Calculated properties

At the PBE0-D3(BJ) level, the gas-phase reaction BH2(NEtMe) → BH + HNEtMe (remark: not checked against measurements; the saddle lies below the separated products) shows a single-step barrier height in enthalpy at 298 K of 433.6 kJ/mol and a molar entropy of activation for one step at 298 K and 1 bar of -2 J/(mol K). At the r2SCAN+rVV10//PBE0-D3(BJ) level, the gas-phase reaction Al(C2H5)F2 → AlHF2 + C2H4 (remark: the same calculation in ωB97M-V missed its lab check on main-group barriers) shows an activation enthalpy of an individual reaction step at 298 K of 144.6 kJ/mol. At the ωB97M-V//ωB97X-D3(BJ) level, the gas-phase reaction Mo(cyclo[CH2CHCHCHCHCHCH])(CO)2 + Si(OH)2(OSiH3)2 → MoH(cyclo[CH2CHCHCHCHCHCH])(OSi(OH)(OSiH3)2)(CO)2 (second reactant: a molecular model of a geminal silanol; surface modeled: silica) (remark: not checked against measurements) shows a ΔH‡(298 K) relative to separated reactants on the singlet surface of -7.4 kJ/mol. At the r2SCAN-D4//ωB97X-D3(BJ) level, the homogeneous gas-phase silylation step SiH2Cl2 + Si2H6 → SiH3SiH2Cl + SiH3Cl (remark: not checked against measurements) shows a ΔH‡(298 K) relative to separated reactants on the singlet surface of 213.8 kJ/mol. At the PBE0-D3(BJ) level, the gas-phase reaction HfCp2Cl2 + NH3 → HfCpCl2(NH2) + CpH (remark: not checked against measurements; the barrier from the reactants' complex may be much higher) shows a ΔH‡ (298 K), one step, relative to separated reactants of 116.2 kJ/mol and an entropy change from separated reactants to the transition state of one step (298 K, 1 bar) of -145 J/(mol K). According to CCSD(T)//PBE0-D3(BJ), the gas-phase reaction NbBr5 + H2O → NbBr4(OH) + HBr (remark: not checked against measurements; the barrier from the reactants' complex may be much higher) has a ΔH‡ (298 K), one step, relative to separated reactants of 20.2 kJ/mol. According to PBE0-D3(BJ)//ωB97X-D3(BJ), the gas-phase reaction Si(CH3)3(OCH3) + HOSiH2OSiH2OH → Si(CH3)3(OSiH2OSiH2OH) + CH3OH (path: proton relay through the neighboring OH; second reactant: a molecular model of a pair of neighbouring silanols; surface modeled: silica) (remark: not checked against measurements; the direct proton transfer may be lower) has a ΔH‡(298 K) relative to separated reactants on the singlet surface of 105.1 kJ/mol. According to ωB97M-V//PBE0-D3(BJ), the gas-phase reaction SiEt4 + H2S → SiEt3(SH) + C2H6 (remark: not checked against measurements; the barrier from the reactants' complex may be much higher) has a ΔH‡ (298 K), one step, relative to separated reactants of 207.5 kJ/mol, a one-step Gibbs free energy barrier at 298 K and 1 bar relative to the separated reactants of 252 kJ/mol, a one-step Gibbs free energy barrier at 500 K and 1 bar relative to the separated reactants of 281 kJ/mol and a one-step Gibbs free energy barrier at 700 K and 1 bar relative to the separated reactants of 310 kJ/mol. At the ωB97M(2)//PBE0-D3(BJ) level, the gas-phase reaction ZnMe(tBu) → ZnHMe + Me2C=CH2 (remark: not checked against measurements) shows a single-step barrier height in enthalpy at 298 K of 198.4 kJ/mol. At the PW6B95-D3(BJ)//ωB97X-D3(BJ) level, the gas-phase reaction CH3CH2OH + Si(CH3)(OSiH3)3 → CH4 + Si(OSiH3)3(OCH2CH3) (second reactant: a molecular model of a methyl; surface modeled: a low-k organosilicate) (remark: not checked against measurements) shows a ΔH‡(298 K) relative to separated reactants on the singlet surface of 160.7 kJ/mol. At the ωB97M-V//ωB97X-D3(BJ) level, the reaction of SiH3N(CH3)2 with HCOOH to form SiH3OCHO and HN(CH3)2 in the gas phase (remark: this method missed its lab check on activation energies) shows a ΔH‡(298 K) relative to separated reactants on the singlet surface of -29.5 kJ/mol. At the ωB97M(2)//PBE0-D3(BJ) level, the gas-phase reaction Ge(NEt2)4 + H2O → Ge(NEt2)3(OH) + HNEt2 (remark: not checked against measurements; the barrier from the reactants' complex may be much higher) shows a ΔH‡ (298 K), one step, relative to separated reactants of 76.3 kJ/mol. At the r2SCAN-D4//PBE0-D3(BJ) level, the gas-phase reaction ZnH(OtBu) → Zn + tBuOH (remark: not checked against measurements) shows a single-step barrier height in enthalpy at 298 K of 248.4 kJ/mol. At the r2SCAN-D4//ωB97X-D3(BJ) level, the gas-phase reaction MoO2Cl2 + SiH3N(CH3)2 → MoO2(N(CH3)2)Cl + SiH3Cl (remark: not checked against measurements) shows a ΔH‡(298 K) relative to separated reactants on the singlet surface of 16.7 kJ/mol. At the ωB97M-V//PBE0-D3(BJ) level, the gas-phase reaction Ge2H6 + NH3 → GeH2(GeH3)(NH2) + H2 (remark: not checked against measurements; the barrier from the reactants' complex may be much higher) shows a ΔH‡ (298 K), one step, relative to separated reactants of 200.1 kJ/mol, a one-step Gibbs free energy barrier at 298 K and 1 bar relative to the separated reactants of 240 kJ/mol, a one-step Gibbs free energy barrier at 500 K and 1 bar relative to the separated reactants of 267 kJ/mol and a one-step Gibbs free energy barrier at 700 K and 1 bar relative to the separated reactants of 294 kJ/mol. At the ωB97M-V//PBE0-D3(BJ) level, the gas-phase reaction Ta(OMe)5 + NH3 → Ta(NH2)(OMe)4 + MeOH (remark: not checked against measurements; the saddle lies below the separated products; the barrier from the reactants' complex may be much higher) shows a ΔH‡ (298 K), one step, relative to separated reactants of 11.6 kJ/mol, a one-step Gibbs free energy barrier at 298 K and 1 bar relative to the separated reactants of 61 kJ/mol, a one-step Gibbs free energy barrier at 500 K and 1 bar relative to the separated reactants of 95 kJ/mol and a one-step Gibbs free energy barrier at 700 K and 1 bar relative to the separated reactants of 128 kJ/mol. At the ωB97M-V//PBE0-D3(BJ) level, the gas-phase reaction ZnH(iPr) → ZnH2 + propene (remark: not checked against measurements) shows a single-step barrier height in enthalpy at 298 K of 183.9 kJ/mol, a Gibbs free energy of activation at 298 K and 1 bar (one step) of 184 kJ/mol, a Gibbs free energy of activation at 500 K and 1 bar (one step) of 184 kJ/mol and a Gibbs free energy of activation at 700 K and 1 bar (one step) of 184 kJ/mol. At the CCSD(T)//PBE0-D3(BJ) level, the gas-phase reaction Bi(vinyl)3 → BiH(vinyl)2 + C2H2 (remark: not checked against measurements; a lower saddle may have been missed) shows a single-step barrier height in enthalpy at 298 K of 266.4 kJ/mol. At the ωB97M-V//PBE0-D3(BJ) level, the gas-phase reaction Si(NHMe)4 → SiH(NHMe)3 + HN=CH2 (remark: not checked against measurements) shows a single-step barrier height in enthalpy at 298 K of 330.1 kJ/mol, a Gibbs free energy of activation at 298 K and 1 bar (one step) of 333 kJ/mol, a Gibbs free energy of activation at 500 K and 1 bar (one step) of 334 kJ/mol and a Gibbs free energy of activation at 700 K and 1 bar (one step) of 335 kJ/mol. At the PBE0-D3(BJ)//ωB97X-D3(BJ) level, the gas-phase reaction CoCp(CO) + B(OH)(OSiH3)2 → CoH(OB(OSiH3)2)Cp(CO) (second reactant: a molecular model of boron's hydroxyl; surface modeled: silica) (remark: not checked against measurements) shows a transition-state enthalpy relative to the separated reactants at 298 K for the triplet pathway of 126.4 kJ/mol. At the PBE0-D3(BJ) level, the gas-phase reaction SiH3OCH(CH3)2 → SiHOCH(CH3)2 + H2 (remark: the same calculation in ωB97M-V missed its lab check on main-group barriers) shows an activation enthalpy of an individual reaction step at 298 K of 249.3 kJ/mol and a S(TS) − S(reactants) at 298 K and 1 bar, single step of -5 J/(mol K). According to ωB97M-V//PBE0-D3(BJ), the gas-phase reaction SiMe2Cl2 + NH3 → SiMeCl2(NH2) + CH4 (remark: not checked against measurements; the barrier from the reactants' complex may be much higher) has a ΔH‡ (298 K), one step, relative to separated reactants of 199.8 kJ/mol, a one-step Gibbs free energy barrier at 298 K and 1 bar relative to the separated reactants of 242 kJ/mol, a one-step Gibbs free energy barrier at 500 K and 1 bar relative to the separated reactants of 272 kJ/mol and a one-step Gibbs free energy barrier at 700 K and 1 bar relative to the separated reactants of 302 kJ/mol. According to r2SCAN-D4//PBE0-D3(BJ), the gas-phase reaction BMe2(OtBu) → BMe2(OH) + Me2C=CH2 (remark: not checked against measurements) has a single-step barrier height in enthalpy at 298 K of 200.6 kJ/mol. According to r2SCAN+rVV10//PBE0-D3(BJ), the gas-phase reaction Al(CH3CH(CH2)CH3)2F → Al(CH3CH(CH2)CH3)(CH3)F + CH3CHCH2 (remark: the same calculation in ωB97M-V missed its lab check on main-group barriers) has an activation enthalpy of an individual reaction step at 298 K of 125.2 kJ/mol. At the CCSD(T)//PBE0-D3(BJ) level, the gas-phase reaction TiBr4 + H2S → TiBr3(SH) + HBr (remark: not checked against measurements; the barrier from the reactants' complex may be much higher) shows a ΔH‡ (298 K), one step, relative to separated reactants of 93.1 kJ/mol. At the CCSD(T)//PBE0-D3(BJ) level, the gas-phase reaction GaCl2(NHEt) → GaHCl2 + HN=CHMe (remark: not checked against measurements) shows a single-step barrier height in enthalpy at 298 K of 163.9 kJ/mol. At the CCSD(T)//PBE0-D3(BJ) level, the gas-phase reaction BiF3 + H2O → BiF2(OH) + HF (remark: not checked against measurements; the saddle lies below the separated products; the barrier from the reactants' complex may be much higher) shows a ΔH‡ (298 K), one step, relative to separated reactants of 8.8 kJ/mol. At the r2SCAN-D4//ωB97X-D3(BJ) level, the gas-phase reaction MoO2Br2 + SiF(OSiH3)3 → MoO2BrF + SiBr(OSiH3)3 (second reactant: a molecular model of a fluoride; surface modeled: silica) (remark: not checked against measurements) shows a ΔH‡(298 K) relative to separated reactants on the singlet surface of 107.9 kJ/mol. According to CCSD(T)//PBE0-D3(BJ), the gas-phase reaction Cu(dmap) + H2O → Cu(OH) + Hdmap (dmap: 1-dimethylamino-2-propoxo) (remark: not checked against measurements; the saddle lies below the separated products; the reactants first form a complex; the barrier from the reactants' complex may be much higher) has a ΔH‡ (298 K), one step, relative to separated reactants of -79.0 kJ/mol. According to r2SCAN-D4//PBE0-D3(BJ), the gas-phase reaction Pt(MeCp)Me3 + HF → Pt(MeCp)Me2F + CH4 (remark: not checked against measurements; the barrier from the reactants' complex may be much higher) has a ΔH‡ (298 K), one step, relative to separated reactants of 110.2 kJ/mol. According to ωB97M(2)//PBE0-D3(BJ), the gas-phase reaction AlH2(NEt2) → AlH3 + EtN=CHMe (remark: not checked against measurements; the saddle lies below the separated products) has a single-step barrier height in enthalpy at 298 K of 142.1 kJ/mol. At the PBE0-D3(BJ) level, the gas-phase reaction InEt2(hmds) + HF → InEtF(hmds) + C2H6 (hmds: bis(trimethylsilyl)amido) (remark: not checked against measurements; the barrier from the reactants' complex may be much higher) shows a ΔH‡ (298 K), one step, relative to separated reactants of 9.4 kJ/mol and an entropy change from separated reactants to the transition state of one step (298 K, 1 bar) of -151 J/(mol K).